Simulation summary

- ordered Na$_{0.25}$Li$_{0.75}$H (Pm$\bar{3}$m, #221): DFT (PBE) (remark: doubtful: it includes the strain energy of another functional's geometry) ΔH$_{mix}$ relative to LiH (Fm$\bar{3}$m) and NaH (Fm$\bar{3}$m) 58.91 meV/atom
- ordered Na$_{0.75}$Li$_{0.25}$H (Pm$\bar{3}$m, #221): DFT (PBEsol) (remark: doubtful: the cell and its end members may not have kept one structure) ΔH$_{mix}$ relative to LiH (Fm$\bar{3}$m) and NaH (Fm$\bar{3}$m) 40.13 meV/atom